Simulation summary

AlAs$_8$Ga$_7$ (F$\bar{4}$3m), Pd$_{\mathrm{i}}$ defect, atomically ordered alloy; DFT-r2SCAN; minimum Pd–Ga interatomic distance in charge state 0: 2.44 angstrom
4H-SiC(0001), with one OH on each top Si atom, band of the bend of OH bonded to Si (the higher in wavenumber of 2 such; one mode per cell) at the reacting site before the step O-H* + HfCl4 → O-HfCl3* + HCl, 1.0 nm² cell; DFT-PBEsol (remark: not checked against measurements; an idealized termination); integrated IR absorption intensity per cell, polarised along the surface normal: 340 km/mol